zinc-blende SiGe [F-43m], tantalum dopant on a silicon site, an ordered alloy, charge -1, spin 1, about Td symmetry, nucleus: Si with 4 Ge at 2.39 to 2.40 Å, 3.96 Å from the atom with the most spin, mean of 12 alike; r2SCAN on HSE06 geometries (remark: the isotropic part lacks core polarization); isotropic ²⁹Si hyperfine parameter A_iso: -29.1 MHz; ²⁹Si anisotropic hyperfine parameter b (with A∥ = a + 2b): -0.85 MHz
adsorbed HCOOH on the hydroxylated (001) surface of monoclinic HfO2, with 7.6 bridging OH groups per nm², coverage 0.95 per nm², reacted: split into CHO2 (on Hf) and H (on O), 1 O-H bond opened; HSE06-D3//r2SCAN+rVV10 (remark: not checked against measurements; other products may be lower); reactive adsorption energy from the gas (negative if exothermic): -1.63 eV
Mo(110) (clean surface), C atom (bonded to 3 H and C; one of 8 alike) of intact adsorbed Hf(NEt2)4, θ = 0.65 nm⁻²; RPBE ΔSCF on r2SCAN+rVV10 geometries (remark: not checked against measurements); core-level C 1s binding-energy shift (relative to C bonded to 3 H and C in gaseous Hf(NEt2)4, after adding the adsorbate-free surface's work function): -0.51 eV
reaction Ru(C2H5)Cp(CO)2* → Ru(C2H5)(CO)2* + (Cp)* on Ru(0001) precovered with 3.1 C2H5 per nm², 1.59 nm² of surface per periodic cell; harmonic transition-state theory on RPBE//rev-vdW-DF2 (remark: the barrier may be too high, as the path starts above the reactants' lowest state; the path may rise further; any barrier to entering the layer is left out; only an estimate, as no saddle converged; may be too fast, as any rise to the separated fragments isn't counted); log10 of the reactive sticking coefficient at 300 °C, neglecting site blocking by the layer: -15.9
a-In-Zn-O (cation ratio In:Zn = 1:2), In atom (bonded to 6 O; 3.57 Å from the defect) at an O vacancy holding two H (charge +2; as one H on metal and a hydroxyl; the missing O was bonded to 2 In and 2 Zn; nearest metals Zn at 1.9 Å, In at 2.4 Å, Zn at 2.7 Å, In at 2.7 Å and Zn at 3.1 Å); r2SCAN (remark: such values missed their lab check, which had only other elements; a learned potential made the glass; the sign means little, as η is near 1); QCC C_Q for In-115: -163 MHz; EFG asymmetry parameter η: 0.99
gas-phase protolysis Co(EtCp)2 + HI → Co(EtCp)I + EtCpH, EtCpH: 1-ethylcyclopentadiene; transition-state theory with Eckart tunneling on r2SCAN-D4//ωB97X-D3(BJ) (remark: the same calculation in ωB97M-V missed its lab check on rates; needs a change of spin, so may be far slower); common logarithm of the quartet-path rate coefficient (cm³ molec⁻¹ s⁻¹) in the high-pressure limit (HPL) at 100 °C: -25.4; common logarithm of the quartet-path rate coefficient (cm³ molec⁻¹ s⁻¹) in the high-pressure limit (HPL) at 200 °C: -22.8; common logarithm of the quartet-path rate coefficient (cm³ molec⁻¹ s⁻¹) in the high-pressure limit (HPL) at 300 °C: -21.1; common logarithm of the quartet-path rate coefficient (cm³ molec⁻¹ s⁻¹) in the high-pressure limit (HPL) at 400 °C: -19.9
[Au(C2H8N2)2]³⁺(aq), square planar, singlet, ligand bound by 4 amine N; ligand, in any protonation state: ethylenediamine; B3LYP-D4/C-PCM with no outer waters; highest harmonic frequency: 3498 cm^-1
gas-phase reaction of MoCl5 with Al(N(CH3)2)3 giving Mo(N(CH3)2)Cl4 and Al(N(CH3)2)2Cl by ligand exchange; r2SCAN-D4//ωB97X-D3(BJ) (remark: not checked against measurements); enthalpy change from reactants to products at 298 K: -120.0 kJ/mol